{"formula": "(100) RbAuO2 surface", "sg": "Cmcm", "case": "4.7-Å-thick slab", "xc": "HSE06@PBE", "ionization potential [eV]": 4.40}
{"formula": "Ta3CN2", "sg": "Amm2", "case": "(010) surface, 13.8 Å film", "xc": "r²SCAN", "work function [eV]": 4.50}
{"formula": "ordered CdS0.5Se0.5", "sg": "P63mc", "xc": "Stillinger-Weber (force field)", "atomic volume [Å3/atom]": 26.2}
{"formula": "CoNiGeSi", "sg": "P21", "xc": "GGA-PBE", "atomic volume [Å3/atom]": 11.9}
{"formula": "BiSbSeTe2", "sg": "R3m", "case": "sheet, 1 ML", "xc": "PBE+D4", "remark": "doubtful: it includes the strain energy of another functional's geometry", "ΔH_f [eV/atom]": -0.16}
{"formula": "(001) ordered CoGe0.5Si0.5 surface", "sg": "P21", "case": "9.0-Å-thick slab", "xc": "optB88-vdW", "work function [eV]": 4.74}
{"formula": "(10-10) ordered Sn0.5Ge0.5 surface", "sg": "P63mc", "case": "slab thickness 7.5 Å, H-passivated", "xc": "LDA", "electron affinity (EA) [eV]": 3.92}
{"formula": "(110) NbRuCoAl surface", "sg": "P4mm", "case": "8.7-Å-thick slab", "xc": "GGA-PBE", "remark": "doubtful", "average DOS within approximately ±0.2 eV of the Fermi level [states/eV per atom]": 0.502}
{"formula": "(11-20) h-BN-type MgO surface", "case": "5.2-Å-thick slab", "xc": "GGA-PBE", "electron affinity (EA) [eV]": 2.31, "expt.": "MgO (Fm-3m): electron affinity 0.85 eV"}
{"formula": "CuAg3Cl4", "sg": "P-43m", "xc": "revPBE", "ΔH_f [eV/atom]": -0.51}
{"formula": "GdRuPdSi2", "sg": "I-4m2", "xc": "SevenNet-l3i5 (machine-learned potential)", "frequency of the lowest Γ-point optical mode (negative values denote imaginary frequencies) [cm^-1]": 91.83}
{"formula": "(001) CeFeNiSi surface", "sg": "Cmcm", "case": "4.0-Å-thick slab", "xc": "GGA-PBE", "theoretical E_gap [eV]": 0.00}
{"formula": "SiGe", "sg": "Imm2", "case": "Bi substituting for Ge, under -1.2% of biaxial strain in the (110) plane, 1 in 16", "xc": "GGA-PBEsol", "theoretical energy separation between the highest filled and lowest empty states [eV]": 0.000}
{"formula": "Mg2GaAl3O8", "sg": "P1", "xc": "HSE06@PBE", "theoretical widest gap in the density of states around E_F [eV]": 5.230, "theoretical energy separation between the highest filled and lowest empty states [eV]": 5.230}
{"formula": "TiWN", "sg": "P3m1", "case": "neutral W vacancy, 27-atom cell", "xc": "r²SCAN", "average DOS within approximately ±0.4 eV of the Fermi level [states/eV per atom]": 0.422}
{"formula": "MgAg", "sg": "R-3m", "xc": "LDA", "remark": "doubtful", "average v_F [10⁵ m/s]": 10.71}